[PBEsol] tetragonal CuLi2Sn2 in No. 141, r2SCAN structure: ρ₀λ product along a (constant mean free path approximation) = 15.8 ×10⁻¹⁶ Ω m², ρ₀λ product along c (constant mean free path approximation) = 19.2 ×10⁻¹⁶ Ω m², resistivity times electron mean free path (same λ for all states, from the directional mean of the conductivity) = 16.8 ×10⁻¹⁶ Ω m²
[harmonic transition-state theory on optB88-vdW//rev-vdW-DF2] dissociation of adsorbed SiICH3 into adsorbed CH3 and SiI on the Si-terminated TaSi2(10-12) surface (remark: the same calculation in rev-vdW-DF2 missed its lab check on barriers; the surface itself rearranges): log10 of the rate constant of the forward reaction in s⁻¹ at 200 °C = 3.0, log10 of the rate constant of the forward reaction in s⁻¹ at 300 °C = 4.6, log10 of the rate constant of the forward reaction in s⁻¹ at 400 °C = 5.7, log10 of the reverse reaction rate per site in s⁻¹ at unit coverages and 300 °C = 2.4
[RPBE//rev-vdW-DF2] CH4* → CH3* + H* over Ir(111) with a CH3 precoverage of 7.8 per nm², 1.03 nm² cell (remark: not checked against measurements): energy of reaction with all species adsorbed separately = 2.11 eV
[r²SCAN+rVV10] cristobalite-like GeSe2 in No. 122, silicon at an interstitial site: shortest Si–Se bond length, q = +2 = 2.54 angstrom, shortest Si–Se bond length, q = +1 = 2.24 angstrom, shortest Si–Se bond length, q = 0 = 2.24 angstrom, shortest Si–Se bond length, q = -1 = 2.25 angstrom, shortest Si–Se bond length, q = -2 = 2.21 angstrom
[r2SCAN] zinc-blende SiGe in F-43m, Cu on Si's site, an ordered alloy, in its lowest form at each charge (remark: the spin is unsure; not checked against measurements): charge-state transition level (1-/2-) referenced to the VBM = 0.56 eV, pressure coefficient of ε(-1/-2) − E_V = 8 meV/GPa, pressure derivative of the (-1/-2) level depth below the conduction-band minimum = -25 meV/GPa
[transition-state theory with Eckart tunneling on ωB97M-V//ωB97X-D3(BJ) (ωB97X-V for some structures)] gas-phase reaction MoOF4 + cyclo[OSiH2OSiH2OSiH2] → MoO(OSiH2OSiH2OSiH2F)F3, second reactant: a molecular model of a siloxane ring of three Si; surface modeled: silica (remark: not checked against measurements): log₁₀ of the second-order rate constant (cm³ molecule⁻¹ s⁻¹) in the infinite-pressure limit at 100 °C = -17.8, log₁₀ of the second-order rate constant (cm³ molecule⁻¹ s⁻¹) in the infinite-pressure limit at 200 °C = -17.1, log₁₀ of the second-order rate constant (cm³ molecule⁻¹ s⁻¹) in the infinite-pressure limit at 300 °C = -16.6, log₁₀ of the second-order rate constant (cm³ molecule⁻¹ s⁻¹) in the infinite-pressure limit at 400 °C = -16.2
[PBE0-D3(BJ)//ωB97X-D3(BJ)] the product complex of the gas-phase ligand exchange ZrF4 + AlH(CH3)2 → ZrHF3 + Al(CH3)2F, singlet (remark: not checked against measurements): 298 K enthalpy referenced to the isolated reactants = -109.4 kJ mol⁻¹
[r²SCAN+rVV10] Si(100)-(2×1), with one H on each dimer atom, reaction SiCl4 → SiCl3* + Cl* (opening one of the surface's Si-Si bonds), 1.18 nm² cell (remark: other bonds change too): length of the new Si-Si bond in the product = 2.34 Å, length of the new Cl-Si bond in the product = 2.07 angstrom
[r²SCAN+rVV10] fluorinated alpha-Al2O3(0001), 15.3 F/nm², top Al atom (originally bonded to 3 O and 3 F) carrying 1 en (en = ethylenediamine), 1.37 nm² cell: Al Bader charge = 2.60 e, Σq_Bader over the ligands = 0.12 e, Al atom outward displacement = 1.58 angstrom, shortest Al-surface bond distance, d_min = 1.70 angstrom, no. of Al-surface bonds left = 3
[HSE06-D3(BJ)//r²SCAN+rVV10] amorphous SiO2 with 4.1 OH per nm², reaction O-H* + MoCl5 → O-MoCl4* + HCl at a full inhibitor layer of trimethoxy(propyl)silane (bound by Si(nPr)(OMe)3 + H* → SiC5H13O2* + CH4O; 2.8 per nm²), 1.45 nm² cell (remark: not checked against measurements; a higher saddle may lie on the way; one patch of a glass that a learned potential made; the slab has a lower form): E_TS relative to the separated reactants = 2.54 eV, E_a from the adsorbed state = 3.16 eV, shift of the transition-state energy by the inhibitor, inhibited less uninhibited surface, each at its best site = 3.05 eV
[PBEsol + Boltzmann transport with a constant mean free path] orthorhombic NbOsTe4 in No. 31, r2SCAN structure, axes a < b < c (remark: the same calculation in r2SCAN missed its lab check; without dispersion, so weakly bound layers or chains may lie too far apart; so anisotropic that a polycrystal's value can lie far from the mean): apparent carrier concentration from the magnitude of the mean Hall coefficient at 295 K = 0.344 ×10²² cm⁻³, Hall mobility μ_H at 295 K per nanometer of mean free path = 3.10 cm²/(V s)
[r²SCAN+rVV10] bare Mo(110) following nitrogen adsorption, 1.2 × 10¹⁴ cm⁻² N added, 0.84 nm² cell: N_broken (back bonds, per cell) = 0.0
[rev-vdW-DF2] CNH adsorbed on IrAl(110) exposing both Al and Ir atoms: adsorbate net charge from Bader charge analysis = -0.12 e, adsorption-induced work function shift Δφ for a surface area of 1.02 nm² per adsorbate = -0.64 eV, highest-frequency harmonic mode of the adsorbate = 3589 cm-1
[transition-state theory on rev-vdW-DF2//r²SCAN+rVV10] bare platinum(111), reaction MoCl5 → MoCl4* + Cl* at a full inhibitor layer of acetic acid (bound by AcOH → C2H3O2* + ½ H2; 7.2 per nm²), less one molecule per cell,, 1.67 nm² cell, gas at 10 Pa (remark: not checked against measurements; each molecule is taken to wait as the bound ion; the adsorbed precursor is ionized, so this holds only at about one per cell; the inhibitors move aside, over an unknown barrier; the product can fall back, so it assumes a further step that takes 1 s; with estimated vibrations): lg(r_net / s⁻¹) per site, competing pathways excluded, T = 250 °C = -18.8, lg(r_net / s⁻¹) per site, competing pathways excluded, T = 400 °C = -17.7, lg(r_net / s⁻¹) per site, competing pathways excluded, T = 550 °C = -16.9
[optB88-vdW//rev-vdW-DF2] reaction Ru(EtCp)(dmpd)* → Ru(EtCp)* + dmpd* on Ru(10-15), dmpd: 2,4-dimethylpentadienyl (remark: the same calculation in rev-vdW-DF2 missed its lab check; the barrier may be far too high, as the path may not begin at the reactant's lowest pose): activation barrier relative to the adsorbed reactant = 0.58 eV, transition-state level on the energy profile, with the gas-phase reactant as zero = -3.59 eV
[r²SCAN+rVV10] beta-Si3N4 (0001) surface bearing 6.0 NH2 and 6.0 NH per nm², etch step (*N)2SiF2 + HCl(g) → (*N)SiClF2 + *NH (HCl breaking the Si-N back bond; once the site has reacted with 1 HF; the site also has a dative bond to *NH2), 1.50 nm² cell: silicon-chlorine distance in the transition-state geometry, for the bond that forms = 2.61 angstrom, nitrogen-hydrogen distance in the transition-state geometry, for the bond that forms = 1.72 angstrom, r(Cl-H) at the TS, bond broken = 1.40 angstrom, r(Si-N) at the TS, bond broken = 1.97 angstrom, lower bound on the imaginary frequency of the transition state = 282 cm-1
[rev-vdW-DF2] splitting of CH3C(CH)O* into co-products CH3CO* and CH* on the (110) face of tungsten (remark: not checked against measurements): energy of reaction with all species adsorbed separately = -0.80 eV
[r²SCAN+rVV10] tetragonal PbTiO3(001) thin film (space group P4mm) with iridium (001) top and bottom electrodes shorted together, 17 cation planes thick, ending in PbO, fcc Ir strained to fit the film, abrupt single-domain model, planes counted from the interface that the polarization points away from (remark: not checked against measurements): local density of states at the Fermi energy in cation plane 13 = 8.4e-05 per eV per cation, local density of states at the Fermi energy in cation plane 14 = 0.00083 per eV per cation, local density of states at the Fermi energy in cation plane 15 = 0.0022 per eV per cation, local density of states at the Fermi energy in cation plane 16 = 0.014 per eV per cation, local density of states at the Fermi energy in cation plane 17 = 0.082 per eV per cation
[r²SCAN+rVV10] HfCp(NMe2)3 adsorbed on bare NiAl(110), coverage 1.08 per nm², intact (remark: this method missed its lab check): adsorption energy, defined as E(adsorbate/surface) − E(surface) − E(free adsorbate) = -1.23 eV
[ωB97X-D3(BJ)] gas-phase abstraction Ir(EtCp)(chd) + CH3 → Ir(cyclo[CH2CHCHCHCHCH])(EtCp) + CH4, chd: 1,3-cyclohexadiene: reaction entropy change ΔS at 298 K and a pressure of 1 bar = 8.4 J/(mol K), zero-point energy correction to the reaction enthalpy = 1.5 kJ mol⁻¹
[PBEsol ΔSCF on HSE06 geometries] amorphous ZrO2/amorphous SiO2 heterostructure, Zr atom (bonded to 6 O at 1.97 to 2.82 Å; 5.2 Å into the amorphous ZrO2 from the interface) in a stack (remark: atoms' shifts narrowly missed their lab check; one small model of the interface): Zr 3d XPS peak shift towards higher binding energy from the average position inside the amorphous ZrO2 = -0.27 eV, initial-state Zr 3d core-level shift with respect to the average line position inside the a-ZrO2 = -0.35 eV, Zr 3d final-state shift vs. the mean BE inside the a-ZrO2 layer = 0.08 eV
[transition-state theory on rev-vdW-DF2//r²SCAN+rVV10 (no better than guessing on published processes)] clean (111) surface of copper in comparison with amorphous SiO2 bearing 4.1 OH per square nanometer, initial uptake of HfCl4 after the inhibitor bis(dimethylamino)dimethylsilane (100 Pa; a full layer wherever it stays), precursor at 10 Pa (remark: this method missed its lab check on sticking probabilities; first steps on ideal surfaces, not a film's selectivity; one patch of a glass that a learned potential made; the limits are for a further step that takes 1 s or no time; the slab has a lower form; this approach missed its lab check on selectivity; uptake on SiO2 is rough): lower bound on log10 of the ratio of uptake rates, Cu(111) to SiO2, at 150 °C = -7.2, lower bound on log10 of the ratio of uptake rates, Cu(111) to SiO2, at 250 °C = -8.0, upper end of the range of log10(rate on Cu(111) / rate on SiO2) for uptake at 150 °C = 1.6, upper end of the range of log10(rate on Cu(111) / rate on SiO2) for uptake at 250 °C = 2.2
[RPBE-D3//r²SCAN+rVV10] 1,3-dimethylimidazol-2-ylidene adsorbed on amorphous HfO2 with 6.7 OH per nm², coverage 0.84 per nm², intact (remark: not checked against measurements; one small patch, and a learned potential made the glass): adsorption energy, defined as E(adsorbate/surface) − E(surface) − E(free adsorbate) = -1.59 eV
[B2GP-PLYP-D3(BJ)//ωB97X-D3(BJ)] gas-phase dissociative ionization e⁻ + SnMeF3 → SnF3⁺ + CH3 + 2 e⁻ (remark: not checked against measurements): thermodynamic threshold (T = 0 K) = 13.18 eV